First-principles data

Within r²SCAN, Ca$_{2}$Ni$_{4}$ZnSb$_{3}$ (P$\bar{4}$m2, no. 115) is found to have a width of the energy range where the principal components of Re ε differ in sign of 0.00 eV and a mean interband ε″ (800–2500 nm) of 25.
AmTaN$_{3}$ (Pnma, no. 62) was studied in r²SCAN, where its zz component of the Ta electric-field-gradient tensor in its principal axis system equals -10.1 ×10²¹ V/m², its asymmetry parameter η of the Ta EFG tensor equals 0.76, its magnitude of C$_{Q}$(Ta) equals 775 MHz and its highest-frequency Ta NQR line equals 156 MHz.
MgSn$_{3}$Cl$_{8}$ (C222, no. 21) was studied in HSE, where its calculated bandgap equals 2.4 eV.
Within r²SCAN, SrCa$_{6}$Zn$_{2}$ (C2/m, no. 12) is found to have a Sr 4d partial density of states at the Fermi level per eV per Sr atom of 1.04, a Ca 3d partial density of states at the Fermi level per eV per Ca atom of 0.77 and a Zn 3d partial density of states at the Fermi level per eV per Zn atom of 0.007.
CaPt5P (P4/mmm) was studied in r²SCAN, where its absorptive part of the interband relative permittivity at 0.5 eV equals 23, its absorptive part of the interband relative permittivity at 0.75 eV equals 23, its absorptive part of the interband relative permittivity at 1 eV equals 25, its absorptive part of the interband relative permittivity at 1.25 eV equals 28, its absorptive part of the interband relative permittivity at 1.5 eV equals 30 and its absorptive part of the interband relative permittivity at 2 eV equals 25.
La$_{6}$P$_{2}$Te$_{3}$Se (C2/m, no. 12) was studied in r2SCAN+rVV10, where its elastic constant C$_{46}$ equals -11.3 GPa.
Ba$_{2}$EuI$_{6}$ (P$\bar{6}$2m, no. 189) was studied in r2SCAN+rVV10, where its minimum europium–iodine bond distance d$_{min}$ equals 3.35 angstrom and its minimum barium–iodine bond distance d$_{min}$ equals 3.49 angstrom.
Within r²SCAN, FrHS$_{2}$O$_{7}$ (P$\bar{1}$, no. 2) is found to have a hole effective mass along [100] of 4.4 m₀.
SrBiO2Cl (Cmcm) was studied in r2SCAN shifted to the HSE06 gap, where its E$_{onset}$ (direct absorption, α = 1/μm) equals 4.97 eV, its calculated absorption threshold measured from the band-gap energy equals 0.48 eV, its E$_{onset}$ (direct absorption, α = 10/μm) equals 5.23 eV, its direct-transition absorption coefficient α(589 nm) equals 0.00 per μm and its ideal PCE at 0.5 μm absorber thickness (direct transitions only) equals 0.0 %.
Ni4Cu3Ga2 (P-3m1) was studied in r²SCAN, where its density of states at the Fermi level equals 0.29 per eV per atom.
Within r2SCAN+U, Fe4(PO4)3 (Cc) is found to have a Bader volume averaged over Fe sites of 10.3 Å^3, a Bader volume averaged over P sites of 2.7 Å^3 and a Bader volume averaged over O sites of 14.1 Å^3.
Ca2CI (P2/m) was studied in r2SCAN+rVV10, where its volume per atom equals 27 Å^3/atom.
Ti$_{4}$NbIr$_{3}$ (Pmmm, no. 47) was studied in r²SCAN, where its optical dielectric constant (real part, 633 nm) equals -3.2 and its imaginary part of the dielectric function at 633 nm equals 33.
YOs$_{4}$P$_{12}$ (Im$\bar{3}$, no. 204) was studied in r²SCAN, where its Bader volume averaged over Y sites equals 14.7 Å^3, its Bader volume averaged over Os sites equals 16.6 Å^3 and its Bader volume averaged over P sites equals 15.2 Å^3.
BaSm$_{2}$CuO$_{5}$ (Pnma, no. 62) was studied in r²SCAN, where its total magnetic moment μ$_{tot}$ excluding 4f electrons equals 0.00 μB per formula unit.
Pd$_{5}$Pt$_{2}$Cu (Immm, no. 71) was studied in r²SCAN, where its reflectivity at 450 nm equals 68 %, its reflectivity at 550 nm equals 74 %, its reflectivity at 633 nm equals 76 % and its reflectivity at 650 nm equals 76 %.